V_O–H pair near the monoclinic HfO2(001)/amorphous SiO2 heterointerface, 2.0 Å into the amorphous SiO2 from interface 1 by hybrid DFT (HSE06) (remark: one site in one model; shallow levels aren't counted; the passivant doesn't stay bonded at the defect; includes a wider rearrangement of the stack) -> lowest-formation-energy charge state at the VBM of monoclinic HfO2 3 e, defect charge state favoured when the Fermi level sits at the conduction-band minimum of m-HfO2 -1 e